DFT results

Ta4V5 (space group I4/mmm) by SG4 => energy of formation 0.04 eV/atom
YSF (space group P63/mmc) by r2SCANh => calculated band gap 3.64 eV
AgIn2AsSe2 (space group I-4m2) by WC (remark: without LO-TO splitting) => top optical phonon 222 cm-1
InN (space group F-43m), +6.75% shear strain between [110] and [001] by AM05 => calculated band gap 0.00 eV; vs experimental value: unstrained InN (zincblende, F-43m): band gap 0.61 eV (direct)
Hf3Zr3PtPd (space group R3) by PET-OMat-S (machine-learned potential) => bulk modulus 121 GPa
CdHgZnTe3 (space group I4mm), at 1 GPa by vdW-DF-C09 => density of states within about 0.2 eV of the Fermi level 0.457 states/eV per atom
ordered Sc2In0.5Ga0.5N (space group P-6m2) by HSE06 => volume 16.4 Å³/atom
Nb6MnMg (space group Pm-3), uniaxial strain ∥ [111]: -0.8% by HSE06 => energy relative to the unstrained cell -0.280 meV/atom, uniaxial stress, positive in tension 0.767 GPa